Computed values

InGaZnO4 (amorphous, low density, 5.24 g/cm³), O atom (bonded to 1 In, 1 Ga and 2 Zn; 3.57 Å from the defect) at interstitial H (charge -1; as H on metal; nearest metals Zn at 1.6 Å, Zn at 2.6 Å, Ga at 2.7 Å, Zn at 3.1 Å and In at 3.1 Å) / r2SCAN (remark: not checked against measurements; a learned potential made the glass; usually not the lowest form at this charge; without the cell's charged background, about 0.2 eV higher per unit of positive charge; with the core hole its sign may differ) / initial-state oxygen 1s core-electron binding energy minus its mean value in the film without defects -0.47 eV / defect-induced initial-state shift in the O 1s binding energy of the same atom -0.14 eV